Calculated properties

* a-InGaZnO4, Ga atom (bonded to 4 O; 3.61 Å from the defect) at an O vacancy (charge 0; the missing O was bonded to 2 In, 1 Ga and 1 Zn; nearest metals In at 1.9 Å, Zn at 2.0 Å, Ga at 2.0 Å, In at 2.1 Å and Zn at 3.3 Å): r2SCAN (remark: not checked against measurements; a learned potential made the glass; with the core hole its sign may differ) initial-state Ga 1s binding-energy shift (relative to its element's mean in the defect-free film) -0.16 eV, initial-state Ga 1s binding-energy shift (relative to the same atom without the defect) -0.04 eV